PET-OMat-S (machine-learned potential) gives CrMnPt4Al2 (P4mm, no. 99) a bulk modulus K of 180 GPa.